Simulation summary

At the r²SCAN+SOC level, a (110)-oriented Sr4Ca3 surface in I4/mmm (9.7 Å film) shows a work function of 2.65 eV.

According to r²SCAN+SOC, a (010)-oriented AuAl surface in Pnma (7.0 Å film) has a work function of 4.30 eV.

According to vdW-DF, a (001)-oriented NaOsO3 surface in Pnma (10.6 Å film) has a work function of 4.56 eV.

At the PBEsol level, the (110) surface of ZrIrCoZn in F-43m (6.5 Å film) shows a work function of 4.41 eV.

According to r²SCAN+SOC, a (10-11)-oriented RhPt2Sn4 surface in R-3m (10.9 Å film) has a work function of 4.38 eV.

At the r2SCAN level, the (0001) surface of Ni3In in P63/mmc (4.2 Å film) shows a work function of 4.59 eV.

At the HSE06 level, a (10-10)-oriented BaPt3 surface in R-3m (7.9 Å film) (remark: doubtful) shows a work function of 3.65 eV.

At the EV93 level, a (010)-oriented Sc6SiS5 surface in C2/m (5.5 Å film) shows a work function of 2.41 eV.

At the LDA level, the (010) surface of Cr4Ni in Fmmm (7.7 Å film) shows a work function of 4.58 eV.

At the r2SCAN level, a (10-10)-oriented HfNiAl surface in P-62m (11.8 Å film) shows a work function of 3.96 eV.

At the PBEsol level, the (11-20) surface of Ti4N3 in R-3m (7.4 Å film) shows a work function of 3.07 eV.

According to r2SCAN, a (100)-oriented CaFeNiAs2 surface in I-4m2 (4.0 Å film) (remark: not the ground state) has a work function of 4.77 eV.

At the r2SCAN level, the (010) surface of Mg2La3In4 in C2/m (9.9 Å film) shows a work function of 3.46 eV.

At the PBEsol level, a (010)-oriented Zr5TiZn6 surface in Cmmm (6.9 Å film) shows a work function of 4.11 eV.

At the PBEsol level, the (100) surface of SrHfIr2Al in I-4m2 (8.5 Å film) shows a work function of 3.58 eV.

At the HSEsol level, a (110)-oriented Ta2AuAl surface in P4mm (4.0 Å film) (remark: doubtful) shows a work function of 4.69 eV.

At the LDA level, a (11-20) surface slab of Mg2YAs2 (about 11 Å thick (on the ordered crystal's own axes), with In for the outermost Mg) shows a work function of 3.97 eV.

According to HSE06, a (100)-oriented FePtCu surface in Imm2 (5.4 Å film) has a work function of 4.45 eV.

According to HSEsol, a (11-20)-oriented CoCu2 surface in P-6m2 (4.9 Å film) has a work function of 4.38 eV.

At the r²SCAN+SOC level, a (10-10)-oriented Sc3Pd2Cu surface in P-3m1 (11.9 Å film) shows a work function of 3.33 eV.

At the HSE06 level, a (110)-oriented FeRh5Ga4 surface in P4/mmm (8.4 Å film) shows a work function of 4.80 eV.

According to rMS-RPBEl, the (10-10) surface of La6AlSb2 in P-62m (7.3 Å film) has a work function of 2.40 eV.

According to PBEsol, a (110) surface slab of Ir2CoZn (about 8 Å thick, with Fe for the outermost Co) has a work function of 5.14 eV.

At the PBEsol level, the (010) surface of HfTiNi2 in P21/m (9.9 Å film) shows a work function of 4.20 eV.

According to LDA, a (110)-oriented CoPt3 surface in Pmmm (4.4 Å film) has a work function of 5.81 eV.

At the SG4 level, a (110)-oriented Y2Cu2Ga surface in Cmmm (11.6 Å film) shows a work function of 2.95 eV.

According to PBEsol, a (10-11)-oriented ζ-V4C3 surface (7.5 Å film) has a work function of 4.77 eV.

At the HISS level, the (110) surface of Nb2VAu in P4/mmm (4.6 Å film) shows a work function of 4.17 eV.

At the r2SCAN level, a (110)-oriented ZrSnTe4 surface in Imma (14.0 Å film) shows a work function of 5.45 eV.

According to HSE06, a (110)-oriented Sc3Te2Se2 surface in C2/m (7.4 Å film) has a work function of 3.97 eV.

According to HSE06, the (101) surface of Ba3Mg2 in P4/mmm (8.4 Å film) has a work function of 2.61 eV.

At the r2SCAN level, the (001) surface of In2Sn in C2/m (13.0 Å film) shows a work function of 4.12 eV.